DFT results

LiMg₁₁HgAu₅Al₆O₂₄ (P1̄, triclinic), gap: HSE06, wavelength: 589, thickness: 500 | r2SCAN with spin-orbit coupling, by independent particles and with the shift to HSE06's gap, at 589 nm | real part of the refractive index at 589 nm including spin-orbit effects (provided the direct gap exceeds the photon energy) 2.59 | SOC-included birefringence at 589 nm (if the photon energy is less than the direct gap) 0.723
Rb₄Au₃Br (Im3̄m, cubic), gap: G0W0, wavelength: 589, thickness: 500 | r2SCAN with spin-orbit coupling, by independent particles and with the shift to G0W0's gap, at 589 nm | real part of the refractive index at 589 nm including spin-orbit effects (provided the direct gap exceeds the photon energy) 2.24 | SOC-included birefringence at 589 nm (if the photon energy is less than the direct gap) 0.000